Relaxed structures from a DFT study of a C dangling bond (backed by three Si) near the interface of SiO2 on the polar faces of 4H-SiC (model 2)

They can include metastable forms and reference structures, such as a clean host or a free molecule. Learned potentials proposed many of the starting structures, and made any amorphous part.

A reaction's end (C91H9O62Si119, net moment 1 μB), relaxed in r2SCAN:
281
Lattice="11.0972 0 0 -0.4268 11.089 0 -0.5752 0.4311 25.8088" pbc="T T T"
C 1.586 0.62 0.678
C 9.681 1.318 0.661
C 3.686 2.871 0.698
C 8.819 4.258 0.728
C 5.823 5.061 0.705
C 2.794 5.802 0.721
C 7.067 10.171 0.68
C 4.128 11.017 0.67
C 6.69 2.063 0.766
C 0.703 3.562 0.806
C -0.187 6.501 0.774
C 7.964 7.25 0.772
C 5.003 7.951 0.761
C 1.91 8.721 0.776
C 10.093 9.476 0.777
Si 3.679 9.224 1.201
Si 3.262 1.14 1.338
Si 0.283 1.825 1.345
Si 8.396 2.542 1.344
Si 5.402 3.306 1.317
Si 7.55 5.521 1.343
Si 8.804 10.698 1.296
Si 6.257 0.354 1.352
Si 2.403 4.073 1.378
Si 10.505 4.776 1.402
Si 4.511 6.269 1.361
Si 1.519 7.01 1.392
Si 9.657 7.753 1.376
Si 6.679 8.457 1.383
Si 0.695 9.994 1.351
C 6.247 0.349 3.238
C 3.263 1.111 3.23
C 0.271 1.829 3.239
C 8.389 2.562 3.238
C 5.398 3.323 3.22
C 7.528 5.522 3.24
C 4.527 6.264 3.247
C 3.684 9.242 3.174
C 0.695 9.989 3.241
C 8.789 10.704 3.209
C 2.405 4.058 3.261
C 10.51 4.788 3.278
C 1.545 7.01 3.269
C 9.661 7.75 3.263
C 6.675 8.484 3.261
Si 4.952 8.004 3.845
Si 1.981 8.752 3.847
Si 4.108 10.951 3.844
Si 1.555 0.611 3.874
Si 9.661 1.333 3.861
Si 6.675 2.082 3.856
Si 3.693 2.831 3.871
Si 0.697 3.555 3.885
Si 8.802 4.287 3.879
Si 5.817 5.039 3.865
Si 2.826 5.779 3.888
Si -0.16 6.52 3.891
Si 7.955 7.25 3.877
Si 10.084 9.483 3.859
Si 7.097 10.211 3.867
C 9.665 1.342 5.749
C 6.668 2.089 5.746
C 4.952 7.998 5.737
C 1.976 8.746 5.742
C 10.089 9.483 5.747
C 7.1 10.22 5.748
C 4.105 10.958 5.739
C 1.553 0.612 5.763
C 3.687 2.826 5.763
C 0.698 3.559 5.773
C 8.802 4.291 5.763
C 5.814 5.036 5.753
C 2.826 5.775 5.767
C -0.153 6.518 5.769
C 7.954 7.249 5.757
Si 10.94 0.115 6.393
Si 7.954 0.864 6.373
Si 4.966 1.591 6.389
Si 1.98 2.332 6.405
Si 10.087 3.065 6.4
Si 7.094 3.81 6.397
Si 4.11 4.551 6.402
Si 1.124 5.286 6.409
Si 9.24 6.014 6.387
Si 6.237 6.762 6.371
Si 3.242 7.505 6.375
Si 0.27 8.248 6.386
Si 8.384 8.984 6.369
Si 5.383 9.724 6.364
Si 2.403 10.465 6.389
C 5.383 9.722 8.25
C 7.957 0.88 8.256
C 4.968 1.595 8.292
C 1.979 2.334 8.303
C 10.089 3.069 8.3
C 7.093 3.816 8.299
C 4.106 4.553 8.302
C 1.125 5.285 8.309
C 9.252 6.006 8.268
C 6.239 6.76 8.258
C 3.229 7.5 8.257
C 0.267 8.246 8.286
C 8.384 8.984 8.25
C 2.4 10.467 8.289
C -0.588 11.204 8.292
Si 7.972 7.238 8.84
Si 4.932 7.984 8.847
Si 7.103 10.241 8.831
Si 1.544 0.609 8.925
Si 9.658 1.349 8.924
Si 6.676 2.091 8.924
Si 3.687 2.828 8.93
Si 0.697 3.563 8.938
Si 8.806 4.297 8.928
Si 5.811 5.048 8.928
Si 2.827 5.787 8.937
Si -0.152 6.521 8.927
Si 1.973 8.739 8.912
Si 10.082 9.474 8.908
Si 4.114 10.953 8.904
C 7.98 7.23 10.687
C 4.922 7.972 10.7
C 7.107 10.248 10.676
C 1.539 0.612 10.819
C 9.656 1.346 10.825
C 6.682 2.088 10.828
C 3.687 2.83 10.823
C 0.695 3.568 10.833
C 8.8 4.301 10.827
C 5.807 5.045 10.835
C 2.826 5.793 10.848
C -0.151 6.527 10.83
C 1.981 8.745 10.804
C 10.082 9.47 10.802
C 4.12 10.95 10.794
Si 6.669 8.485 11.12
Si 6.269 0.342 11.411
Si 3.259 1.094 11.427
Si 7.52 5.559 11.427
Si 9.636 7.742 11.428
Si 3.705 9.213 11.416
Si 0.699 9.966 11.44
Si 8.783 10.694 11.41
Si 0.258 1.85 11.475
Si 8.388 2.576 11.489
Si 5.396 3.309 11.476
Si 2.404 4.064 11.475
Si 10.506 4.802 11.461
Si 4.534 6.287 11.479
Si 1.554 7.043 11.487
C 6.664 8.476 12.846
C 6.297 0.312 13.321
C 3.268 1.083 13.309
C 7.503 5.592 13.326
C 3.752 9.21 13.324
C 0.701 9.965 13.336
C 8.764 10.66 13.309
C 0.241 1.861 13.4
C 8.399 2.578 13.434
C 5.403 3.286 13.4
C 2.407 4.069 13.376
C 10.494 4.817 13.351
C 1.552 7.083 13.411
C 9.604 7.742 13.362
C 4.546 6.298 13.47
Si 7.043 9.972 13.842
Si 1.542 0.614 13.925
Si 7.775 7.425 13.861
Si 5.2 8.066 13.885
Si 10.073 9.454 13.885
Si 4.161 10.947 13.857
Si 9.645 1.26 14.016
Si 6.698 2.021 13.999
Si 3.671 2.795 13.96
Si 0.677 3.606 14.006
Si 8.779 4.367 13.975
Si 5.838 5.035 13.975
Si 2.799 5.811 14.048
Si -0.183 6.546 13.97
Si 2.047 8.831 14.029
C 6.679 8.503 15.165
H 1.511 0.614 15.392
O 9.98 9.428 15.518
O 4.253 10.898 15.487
O 9.716 0.908 15.648
O 6.757 1.885 15.631
O 3.592 2.675 15.585
O 8.626 4.525 15.617
O 6.016 5.028 15.612
O -0.059 6.417 15.608
O 0.684 3.871 15.651
O 2.499 5.756 15.691
O 2.229 9.23 15.667
Si 1.005 5.365 16.272
H 6.697 8.518 16.25
Si 3.174 10.278 16.52
Si 9.596 10.626 16.508
Si 7.329 4.824 16.552
Si 3.564 2.046 17.063
O 2.922 0.535 17.168
Si 6.587 2.123 17.221
O 7.542 6.087 17.515
O 8.331 10.205 17.453
O -0.245 10.802 17.503
O 7.064 3.616 17.568
O 5.056 1.932 17.651
O 4.037 9.554 17.669
O 0.83 5.481 17.87
O 2.759 3.107 17.988
O 7.489 1.209 18.161
O 5.796 7.729 18.45
Si 7.922 11.096 18.756
O 0.74 1.837 18.871
Si 6.911 6.651 18.885
Si 4.494 8.581 18.851
Si 0.168 0.375 18.97
O 3.287 7.552 19.075
Si 1.926 2.788 19.339
O 9.726 0.466 19.469
Si 0.546 5.414 19.466
O 8.102 7.462 19.588
O 6.336 5.507 19.91
O 10.111 5.776 19.876
O -0.507 8.369 19.93
O 7.064 10.384 19.912
O 1.097 4.001 19.987
O 0.669 10.66 20.029
O 3.777 5.246 20.3
O 1.411 6.452 20.347
Si 9.503 7.224 20.315
O 4.764 9.339 20.261
O 5.317 0.807 20.364
O 2.935 2.119 20.399
Si 2.993 6.653 20.37
Si 5.697 10.562 20.758
Si 5.227 4.849 20.902
Si 0.185 9.44 20.944
Si 4.359 1.868 21.107
O 5.234 3.24 21.074
O 3.493 7.401 21.707
O 1.383 8.856 21.835
O 9.178 7.447 21.895
O 10.126 9.901 21.988
O 6.029 10.619 22.347
O 5.374 5.437 22.413
O 3.986 1.23 22.552
Si 2.704 8.431 22.649
Si 9.342 8.77 22.825
O 3.547 9.753 23.045
O 7.994 9.388 23.423
Si 6.99 10.637 23.647
Si 3.105 11.207 23.626
O 8.139 0.992 23.784
Si 5.503 4.71 23.845
O 1.489 11.072 23.866
O 4.581 3.378 24.036
O 7.018 4.199 23.958
O 2.461 7.643 24.039
O -0.425 1.139 24.09
O 1.879 2.508 24.132
O 2.707 4.942 24.065
O 10.226 8.308 24.1
O 9.359 3.369 24.207
O 0.458 6.038 24.233
O 8.967 6.008 24.213
Si 1.09 1.164 24.628
Si 9.282 1.798 24.604
Si 3.071 3.469 24.658
Si 8.389 4.579 24.695
Si 2.001 6.236 24.692
Si 10.258 6.83 24.755
O 4.153 0.656 25.04
O 5.223 5.773 25.059
O 6.22 10.375 25.051
H 3.124 9.536 25.253
H 6.108 2.437 25.482
H 0.125 4.014 25.52
H 7.364 7.713 25.485
H 4.553 8.278 25.486
H 1.203 9.118 25.499
H 9.55 9.864 25.495

A reaction's end (C91H7O62Si119, net moment 1 μB), relaxed in r2SCAN:
279
Lattice="11.0972 0 0 -0.4268 11.089 0 -0.5752 0.4311 25.8088" pbc="T T T"
C 1.588 0.625 0.67
C 9.682 1.321 0.655
C 3.688 2.868 0.693
C 8.819 4.261 0.725
C 5.821 5.07 0.699
C 2.794 5.796 0.719
C 4.971 7.991 0.744
C 7.072 10.177 0.676
C 4.125 10.988 0.68
C 6.687 2.065 0.762
C 0.704 3.563 0.803
C -0.186 6.507 0.766
C 7.96 7.254 0.763
C 10.096 9.476 0.763
C 1.968 8.736 0.911
Si 3.266 1.135 1.332
Si 0.284 1.827 1.34
Si 8.395 2.544 1.339
Si 5.401 3.312 1.313
Si 7.549 5.525 1.337
Si 4.511 6.288 1.339
Si 3.699 9.231 1.291
Si 0.7 9.998 1.319
Si 8.807 10.7 1.291
Si 6.256 0.356 1.35
Si 2.405 4.071 1.376
Si 10.507 4.78 1.397
Si 1.524 7.009 1.375
Si 9.656 7.756 1.368
Si 6.667 8.46 1.363
C 6.249 0.353 3.237
C 3.265 1.112 3.227
C 0.272 1.831 3.234
C 8.39 2.564 3.234
C 5.399 3.326 3.216
C 7.529 5.524 3.235
C 4.529 6.273 3.235
C 6.673 8.484 3.249
C 3.693 9.249 3.217
C 0.694 9.99 3.233
C 8.79 10.706 3.203
C 2.407 4.059 3.258
C 10.511 4.79 3.273
C 1.544 7.01 3.267
C 9.66 7.752 3.256
Si 1.977 8.752 3.848
Si 1.555 0.613 3.867
Si 9.662 1.335 3.857
Si 6.676 2.086 3.853
Si 3.694 2.832 3.868
Si 0.698 3.557 3.881
Si 8.803 4.289 3.874
Si 5.817 5.043 3.858
Si 2.829 5.781 3.88
Si -0.161 6.521 3.886
Si 7.954 7.253 3.869
Si 4.961 8.002 3.855
Si 10.084 9.485 3.852
Si 7.098 10.211 3.86
Si 4.113 10.963 3.858
C 9.666 1.343 5.745
C 6.669 2.091 5.743
C 5.815 5.038 5.748
C 4.955 7.998 5.741
C 1.975 8.748 5.742
C 10.09 9.485 5.742
C 7.101 10.221 5.743
C 4.107 10.964 5.746
C 1.554 0.613 5.758
C 3.688 2.827 5.76
C 0.699 3.561 5.769
C 8.803 4.292 5.758
C 2.828 5.777 5.761
C -0.153 6.519 5.765
C 7.955 7.251 5.751
Si 10.941 0.116 6.389
Si 7.955 0.866 6.369
Si 4.968 1.596 6.391
Si 1.981 2.333 6.402
Si 10.087 3.066 6.396
Si 7.095 3.812 6.394
Si 4.111 4.553 6.399
Si 1.125 5.287 6.405
Si 9.241 6.015 6.382
Si 6.24 6.762 6.371
Si 3.242 7.506 6.373
Si 0.27 8.25 6.385
Si 8.384 8.985 6.365
Si 5.386 9.726 6.365
Si 2.403 10.467 6.388
C 8.384 8.985 8.247
C 5.384 9.723 8.249
C 7.958 0.881 8.253
C 4.969 1.598 8.292
C 1.98 2.335 8.3
C 10.09 3.07 8.297
C 7.094 3.817 8.296
C 4.107 4.555 8.299
C 1.126 5.287 8.305
C 9.253 6.007 8.264
C 6.241 6.76 8.257
C 3.23 7.501 8.255
C 0.267 8.247 8.284
C 2.4 10.468 8.287
C -0.587 11.205 8.289
Si 7.974 7.239 8.838
Si 4.933 7.985 8.845
Si 7.104 10.242 8.829
Si 1.545 0.61 8.923
Si 9.659 1.35 8.921
Si 6.677 2.093 8.922
Si 3.688 2.83 8.929
Si 0.698 3.564 8.935
Si 8.807 4.298 8.925
Si 5.812 5.048 8.926
Si 2.828 5.788 8.935
Si -0.151 6.521 8.924
Si 1.973 8.74 8.91
Si 10.082 9.475 8.905
Si 4.115 10.954 8.903
C 7.981 7.231 10.684
C 4.923 7.973 10.698
C 7.108 10.249 10.674
C 1.54 0.613 10.818
C 9.657 1.347 10.822
C 6.683 2.089 10.826
C 3.687 2.831 10.822
C 0.696 3.569 10.83
C 8.801 4.302 10.825
C 5.808 5.045 10.832
C 2.826 5.794 10.846
C -0.15 6.527 10.828
C 1.981 8.745 10.802
C 10.082 9.47 10.8
C 4.121 10.951 10.793
Si 6.669 8.486 11.118
Si 6.27 0.343 11.409
Si 3.26 1.095 11.426
Si 7.521 5.56 11.424
Si 9.637 7.742 11.425
Si 3.705 9.214 11.414
Si 0.699 9.966 11.438
Si 8.784 10.695 11.408
Si 0.258 1.851 11.473
Si 8.389 2.577 11.487
Si 5.397 3.309 11.475
Si 2.404 4.064 11.474
Si 10.506 4.802 11.459
Si 4.535 6.288 11.477
Si 1.555 7.044 11.485
C 6.664 8.476 12.843
C 6.297 0.312 13.32
C 3.268 1.082 13.31
C 7.504 5.592 13.323
C 3.753 9.21 13.322
C 0.702 9.965 13.335
C 8.765 10.66 13.306
C 0.242 1.862 13.399
C 8.399 2.579 13.431
C 5.403 3.286 13.398
C 2.408 4.069 13.376
C 10.494 4.817 13.35
C 1.553 7.083 13.409
C 9.604 7.742 13.359
C 4.546 6.298 13.466
Si 7.044 9.972 13.84
Si 1.542 0.614 13.925
Si 7.775 7.426 13.858
Si 5.201 8.066 13.883
Si 10.073 9.454 13.883
Si 4.162 10.945 13.858
Si 9.645 1.26 14.014
Si 6.699 2.021 13.997
Si 3.671 2.795 13.961
Si 0.677 3.607 14.006
Si 8.778 4.368 13.974
Si 5.838 5.036 13.972
Si 2.799 5.811 14.046
Si -0.182 6.547 13.969
Si 2.048 8.831 14.028
C 6.68 8.503 15.163
H 1.511 0.613 15.391
O 9.977 9.427 15.515
O 4.255 10.891 15.489
O 9.714 0.908 15.645
O 6.76 1.885 15.629
O 3.593 2.673 15.586
O 8.624 4.527 15.615
O 6.014 5.031 15.608
O -0.057 6.418 15.607
O 0.685 3.873 15.651
O 2.501 5.758 15.689
O 2.229 9.228 15.665
H 6.697 8.518 16.248
Si 1.007 5.367 16.273
Si 7.326 4.826 16.549
Si 3.174 10.272 16.522
Si 9.594 10.625 16.505
Si 3.566 2.041 17.064
O 2.923 0.53 17.167
Si 6.589 2.123 17.219
O 8.328 10.206 17.45
O 7.535 6.09 17.513
O -0.246 10.8 17.499
O 5.06 1.923 17.648
O 7.059 3.618 17.565
O 4.029 9.545 17.675
O 0.836 5.486 17.871
O 2.766 3.1 17.995
O 7.498 1.215 18.16
O 5.782 7.718 18.46
Si 7.922 11.096 18.754
O 0.74 1.832 18.867
Si 6.905 6.646 18.887
Si 4.484 8.577 18.864
Si 0.169 0.37 18.966
O 3.272 7.558 19.105
Si 1.924 2.782 19.341
O 9.727 0.459 19.469
Si 0.545 5.412 19.467
O 8.098 7.46 19.585
O 6.336 5.495 19.908
O 10.107 5.775 19.868
O -0.504 8.365 19.927
O 7.057 10.385 19.906
O 1.092 3.996 19.983
O 0.673 10.655 20.021
O 3.775 5.248 20.309
Si 9.502 7.223 20.31
O 4.762 9.335 20.272
O 5.308 0.804 20.363
O 2.925 2.114 20.412
O 1.403 6.442 20.365
Si 2.984 6.652 20.397
Si 5.694 10.562 20.758
Si 5.225 4.843 20.903
Si 0.19 9.437 20.94
Si 4.352 1.861 21.114
O 5.225 3.234 21.08
O 3.474 7.384 21.747
O 1.39 8.864 21.835
O 9.178 7.447 21.889
O 10.127 9.901 21.979
O 6.028 10.624 22.346
O 5.383 5.434 22.411
O 3.987 1.211 22.558
Si 2.688 8.427 22.681
Si 9.344 8.771 22.818
O 3.548 9.727 23.095
O 7.997 9.394 23.413
Si 6.995 10.643 23.64
Si 3.098 11.186 23.628
O 8.142 1 23.774
Si 5.505 4.708 23.843
O 1.485 11.062 23.871
O 4.578 3.377 24.032
O 7.018 4.191 23.96
O -0.423 1.145 24.083
O 1.889 2.503 24.124
O 2.705 4.949 24.062
O 2.421 7.66 24.075
O 10.229 8.308 24.091
O 9.363 3.375 24.204
O 0.446 6.019 24.233
O 8.957 6.015 24.211
Si 1.092 1.161 24.62
Si 9.284 1.803 24.597
Si 3.069 3.475 24.652
Si 8.389 4.583 24.692
Si 1.987 6.235 24.695
Si 10.255 6.833 24.746
O 4.157 0.568 25.05
O 6.235 10.38 25.048
O 5.225 5.775 25.052
H 6.106 2.439 25.478
H 0.127 4.016 25.517
H 7.364 7.71 25.476
H 4.436 8.406 25.459
H 9.541 9.86 25.481

A reaction's end (C91H9O62Si119, net moment 1 μB), relaxed in HSE06:
281
Lattice="11.0972 0 0 -0.4268 11.089 0 -0.5752 0.4311 25.8088" pbc="T T T"
C 1.594 0.62 0.676
C 9.679 1.31 0.675
C 3.689 2.874 0.72
C 8.816 4.252 0.746
C 5.82 5.073 0.714
C 2.796 5.808 0.742
C 7.07 10.172 0.673
C 4.12 10.986 0.683
C 6.684 2.065 0.782
C 0.702 3.566 0.814
C -0.187 6.503 0.788
C 7.961 7.25 0.787
C 4.969 7.993 0.775
C 10.102 9.473 0.793
C 1.969 8.736 0.961
Si 3.268 1.136 1.346
Si 0.285 1.824 1.348
Si 5.402 3.316 1.335
Si 3.703 9.234 1.326
Si 8.804 10.691 1.309
Si 6.253 0.352 1.358
Si 8.394 2.536 1.361
Si 2.403 4.077 1.393
Si 10.503 4.776 1.415
Si 7.548 5.521 1.358
Si 4.514 6.29 1.368
Si 1.521 7.006 1.411
Si 9.656 7.754 1.393
Si 6.668 8.46 1.382
Si 0.7 10.003 1.364
C 6.247 0.351 3.246
C 3.265 1.111 3.24
C 0.273 1.831 3.243
C 8.389 2.561 3.25
C 5.399 3.327 3.233
C 3.695 9.251 3.24
C 8.787 10.704 3.218
C 2.405 4.061 3.272
C 10.509 4.789 3.289
C 7.529 5.523 3.252
C 4.529 6.272 3.258
C 1.541 7.007 3.292
C 9.661 7.751 3.276
C 6.674 8.484 3.266
C 0.691 9.997 3.26
Si 1.555 0.616 3.883
Si 9.662 1.332 3.866
Si 6.675 2.084 3.864
Si 3.693 2.833 3.879
Si 0.697 3.557 3.892
Si 8.801 4.287 3.887
Si 5.817 5.043 3.875
Si 2.828 5.78 3.898
Si -0.162 6.519 3.903
Si 7.954 7.252 3.883
Si 4.961 8.003 3.872
Si 1.975 8.754 3.863
Si 10.082 9.486 3.869
Si 7.096 10.211 3.873
Si 4.113 10.965 3.873
C 1.553 0.616 5.77
C 9.667 1.343 5.752
C 6.668 2.091 5.751
C 3.688 2.828 5.769
C 0.698 3.56 5.777
C 8.802 4.291 5.768
C 5.815 5.037 5.759
C 2.828 5.776 5.774
C -0.154 6.518 5.778
C 7.954 7.25 5.762
C 4.955 7.998 5.753
C 1.974 8.748 5.753
C 10.088 9.485 5.754
C 7.099 10.222 5.753
C 4.107 10.966 5.757
Si 10.941 0.116 6.397
Si 7.955 0.867 6.373
Si 4.967 1.597 6.398
Si 1.981 2.335 6.409
Si 10.087 3.065 6.403
Si 7.094 3.811 6.401
Si 4.11 4.553 6.406
Si 1.124 5.287 6.413
Si 9.24 6.014 6.389
Si 6.24 6.761 6.378
Si 3.241 7.506 6.38
Si 0.268 8.249 6.393
Si 8.383 8.985 6.372
Si 5.385 9.727 6.371
Si 2.402 10.468 6.396
C 8.384 8.985 8.25
C 7.958 0.882 8.254
C 4.969 1.599 8.295
C 1.979 2.336 8.304
C 10.09 3.069 8.299
C 7.094 3.817 8.299
C 4.107 4.555 8.302
C 1.125 5.287 8.309
C 9.253 6.006 8.266
C 6.241 6.759 8.261
C 3.228 7.501 8.257
C 0.266 8.247 8.287
C 5.384 9.724 8.252
C 2.4 10.469 8.29
C -0.587 11.205 8.293
Si 7.974 7.238 8.835
Si 4.932 7.984 8.84
Si 7.104 10.244 8.825
Si 1.544 0.611 8.923
Si 9.658 1.35 8.921
Si 6.678 2.094 8.922
Si 3.687 2.83 8.928
Si 0.697 3.564 8.935
Si 8.806 4.298 8.925
Si 5.811 5.048 8.927
Si 2.827 5.788 8.935
Si -0.153 6.522 8.925
Si 1.972 8.741 8.909
Si 10.081 9.475 8.906
Si 4.115 10.955 8.901
C 7.983 7.23 10.678
C 4.921 7.972 10.689
C 7.109 10.252 10.667
C 1.539 0.613 10.814
C 9.657 1.347 10.82
C 6.683 2.09 10.823
C 3.687 2.832 10.817
C 0.695 3.57 10.827
C 8.8 4.301 10.821
C 5.807 5.045 10.829
C 2.825 5.794 10.84
C -0.151 6.528 10.825
C 1.98 8.746 10.796
C 10.081 9.471 10.797
C 4.121 10.952 10.787
Si 6.669 8.487 11.099
Si 6.271 0.343 11.4
Si 3.259 1.095 11.416
Si 7.52 5.561 11.416
Si 9.636 7.745 11.422
Si 3.706 9.214 11.403
Si 0.698 9.967 11.431
Si 8.784 10.696 11.404
Si 0.258 1.851 11.468
Si 8.39 2.576 11.483
Si 5.396 3.309 11.468
Si 2.404 4.065 11.466
Si 10.505 4.803 11.452
Si 4.535 6.289 11.469
Si 1.554 7.044 11.476
C 6.665 8.477 12.821
C 6.3 0.311 13.305
C 3.269 1.082 13.294
C 10.491 4.818 13.34
C 7.503 5.596 13.31
C 3.755 9.207 13.304
C 0.7 9.964 13.323
C 8.763 10.661 13.302
C 0.243 1.862 13.388
C 8.403 2.579 13.423
C 5.403 3.285 13.388
C 2.408 4.069 13.363
C 4.544 6.301 13.448
C 1.551 7.085 13.394
C 9.602 7.745 13.353
Si 7.772 7.428 13.838
Si 7.042 9.97 13.82
Si 4.162 10.944 13.833
Si 1.544 0.613 13.908
Si 3.67 2.793 13.948
Si 5.203 8.066 13.858
Si 10.071 9.457 13.879
Si 9.651 1.26 14.007
Si 6.702 2.02 13.982
Si 0.678 3.609 13.989
Si 8.774 4.371 13.962
Si 5.835 5.038 13.95
Si 2.797 5.812 14.027
Si -0.182 6.548 13.952
Si 2.049 8.83 14.006
C 6.677 8.503 15.132
H 1.516 0.608 15.374
O 9.982 9.439 15.512
O 4.256 10.889 15.459
O 9.74 0.909 15.637
O 6.773 1.881 15.611
O 3.584 2.666 15.572
O 0.684 3.878 15.63
O 8.607 4.532 15.599
O 6.002 5.037 15.583
O -0.056 6.42 15.587
O 2.236 9.222 15.639
O 2.498 5.76 15.666
Si 1.007 5.369 16.247
H 6.693 8.516 16.215
Si 7.306 4.829 16.527
Si 3.181 10.264 16.488
Si 9.605 10.634 16.509
Si 3.569 2.02 17.042
O 2.925 0.513 17.136
Si 6.592 2.122 17.197
O 8.33 10.231 17.447
O 7.032 3.624 17.541
O 7.503 6.088 17.492
O -0.25 10.789 17.526
O 5.065 1.897 17.612
O 4.048 9.542 17.63
O 0.837 5.48 17.843
O 2.774 3.06 17.993
O 7.515 1.242 18.148
O 5.807 7.75 18.469
Si 4.497 8.601 18.837
Si 7.924 11.119 18.751
O 0.779 1.781 18.922
Si 6.916 6.661 18.875
Si 0.169 0.337 19.004
O 3.296 7.567 19.054
Si 1.946 2.767 19.349
Si 0.562 5.402 19.437
O 9.724 0.465 19.48
O 8.143 7.459 19.522
O 6.364 5.54 19.934
O 10.126 5.741 19.855
O 7.05 10.424 19.905
O 1.105 3.989 19.951
O -0.485 8.315 19.971
O 0.637 10.608 20.08
O 4.748 9.394 20.228
O 5.313 0.859 20.34
O 3.81 5.282 20.304
O 1.43 6.437 20.315
Si 3.003 6.674 20.35
Si 9.507 7.179 20.297
O 2.952 2.16 20.444
Si 5.68 10.61 20.738
Si 5.25 4.886 20.921
Si 0.161 9.39 21.002
Si 4.387 1.912 21.123
O 5.262 3.28 21.089
O 3.489 7.453 21.669
O 9.115 7.372 21.864
O 1.337 8.818 21.934
O 10.059 9.826 22.003
O 5.972 10.694 22.334
O 5.378 5.46 22.438
O 4.057 1.271 22.575
Si 2.719 8.435 22.673
Si 9.209 8.702 22.785
O 3.518 9.777 23.06
O 7.838 9.33 23.295
Si 6.942 10.63 23.624
Si 3.11 11.241 23.604
O 8.155 0.945 23.786
O 1.494 11.205 23.758
Si 5.497 4.725 23.866
O 7.003 4.194 23.981
O -0.427 1.139 24.105
O 4.565 3.403 24.065
O 2.689 4.962 24.093
O 2.623 7.618 24.059
O 9.986 8.28 24.126
O 1.847 2.575 24.17
O 9.331 3.33 24.217
O 9.002 5.935 24.218
O 0.491 6.181 24.218
H 0.736 9.246 24.408
Si 1.09 1.205 24.619
Si 9.273 1.767 24.617
Si 3.059 3.502 24.687
Si 8.381 4.543 24.715
Si 2.028 6.277 24.713
Si 10.23 6.829 24.769
O 4.128 0.543 25.064
O 5.227 5.777 25.086
H 1.08 9.18 25.091
O 6.24 10.368 25.061
H 6.102 2.452 25.498
H 0.125 4.024 25.528
H 7.368 7.708 25.5
H 4.426 8.405 25.491
H 9.556 9.854 25.512
